First-principles data

## methylated amorphous SiO2 (a model of SiOCH), with 2.8 Si-CH3 and 1.4 OH per nm², reaction [C5H7O2]* + MoO2Cl2 → Cl* + [C5H7O2]MoO2Cl* at a full inhibitor layer of acetylacetone (enol) (bound by Hacac + OH* → C5H7O2* + H2O; 0.7 per nm²), 1.45 nm² cell, gas at 10 Pa
transition-state theory on rev-vdW-DF2//r²SCAN+rVV10 results
remark: not checked against measurements; from a constrained structure, not a true saddle; one patch of a glass that a learned potential made; the product can fall back, so it assumes a further step that takes 1 s; the slab may have a lower form; with estimated vibrations
log₁₀ of the net reaction rate per surface site (s⁻¹) at 250 °C, side reactions ignored: -23.6
log₁₀ of the net reaction rate per surface site (s⁻¹) at 400 °C, side reactions ignored: -21.3
log₁₀ of the net reaction rate per surface site (s⁻¹) at 550 °C, side reactions ignored: -19.9